DFT results

Rh<sub>3</sub>Cu<sub>4</sub>Ni (Cmmm, orthorhombic) / GGA-PBEsol / density of states within about 0.4 eV of the Fermi energy 1.423 states/eV per atom / spin polarization near E<sub>F</sub> -13.98 % / maximum site-projected spin moment 0.353 Bohr magnetons / E<sub>mix</sub> (ref. Rh<sub>3</sub>Ni<sub>5</sub> and Rh<sub>3</sub>Cu<sub>5</sub>, both Cmmm) 38.72 meV per atom
TlFeS<sub>2</sub> (C2/m, monoclinic), neutral interstitial Tl, 32-atom host supercell / r2SCAN+rVV10 (remark: doubtful: the cells may be in different spin or electronic states, so their differences needn't come from the stated change) / density of states within about 0.4 eV of the Fermi energy 0.397 states/eV per atom
Zn<sub>2</sub>STe (Cm, monoclinic), substitutional Se on the Te site (site 2 of 3), 1 out of 9 / r2SCANh / calculated largest E<sub>g</sub> near the Fermi energy 1.388 eV / calculated highest occupied to lowest unoccupied eigenvalue gap 1.388 eV; vs measured: undoped ZnS0.5Te0.5 (alloy): band gap = 2.36 eV
Ag<sub>8</sub>Cu (010) surface (P-1, triclinic), film thickness 9.7 Å / GGA-PBEsol / calculated band gap 0.0 eV
La<sub>2</sub>Ir<sub>2</sub>Pt<sub>2</sub>P<sub>3</sub> (I-4m2, tetragonal), neutral Pt monovacancy, 36-atom host supercell / GGA-PBEsol (remark: doubtful: it relaxed to a cell whose proportions differ from the given one's by over 8%) / density of states within about 0.4 eV of the Fermi energy 0.357 states/eV per atom
LaNi<sub>2</sub>GeN (C2/c, monoclinic), neutral N monovacancy, 30-atom supercell, referenced to the pure elements / r2SCAN+rVV10 (remark: doubtful: it includes the strain energy of another functional's geometry) / defect formation energy 1.5 eV
Sn<sub>2</sub>BiTaO<sub>6</sub> (R3, rhombohedral), substitutional Sb on the Sn site (site 2 of 2), 1 out of 8 / LDA / calculated largest E<sub>g</sub> near the Fermi energy 1.933 eV / calculated highest occupied to lowest unoccupied eigenvalue gap 0.000 eV
RuTlOCl<sub>4</sub>, substitutional Se on the Cl site in a sheet, 1 out of 16 / GGA-PBEsol / cell parameter a 3.647 angstrom / lattice parameter b 6.978 angstrom / thickness d from the bottommost to the topmost atom 3.675 angstrom / ⟨d<sub>NN</sub>⟩ at the dopant site 2.398 angstrom / ΔA<sub>atom</sub>/A<sub>atom</sub> -1.078 %
HfNb2MoC4 (C2/m), (010) surface, 4.7 Å film / r²SCAN / mean nearest-neighbour distance 2.127 angstrom / slab thickness d between the centres of the outermost atoms 3.214 angstrom / shortest nearest-neighbor distance 2.081 angstrom
SrSiV<sub>2</sub>O<sub>8</sub> (P-3, trigonal) / GGA-PBEsol / atomic volume 13 Å³ per atom
Ir<sub>7</sub>Co (Fm-3m, cubic), substitutional Rh on the Co site, 1 out of 4 / r²SCAN / cell parameter a 7.649 angstrom / average bond length at the dopant site (12 nearest neighbors) 2.719 angstrom / ΔV/V (per-atom volumes) 0.278 %
Ti<sub>2</sub>AlC MAX phase (P6<sub>3</sub>/mmc, hexagonal), substitutional Ge on the C site, 1 out of 8 / HSE / density of states within about 0.4 eV of the Fermi energy 0.301 states/eV per atom